First-principles data

[TeO(HO2)(OH)4]⁻ in aqueous solution, octahedral, singlet, ligand bound by 1 O, protonated at O; ligand, in any protonation state: peroxide / B3LYP-D4/C-PCM with 12 explicit outer waters / ⟨r(Te–O_lig)⟩: 2.079 Å / mean distance from tellurium to its oxo oxygen atoms: 1.869 Å / mean Te–O(hydroxo) distance: 1.995 Å / number of hydrogen bonds donated to outer-sphere water molecules: 4 / number of H-bonds accepted by the solute from the outer waters: 7